bare Ru(0001) slab, surface Ru atom (bonded to 9 Ru, and to S of the adsorbate; level with the adsorbate-free surface's top heavy atom) beside reacted H2S (split into S (on Ru) and 2 × H (on Ru)), coverage 0.99 per nm² by RPBE ΔSCF on r2SCAN+rVV10 geometries (remark: other products may be lower) -> core-level Ru 3d5/2 binding energy (from the Fermi level, calibrated to one measured line) 279.76 eV, core-level Ru 3d5/2 binding-energy shift (relative to the substrate's own line) -0.23 eV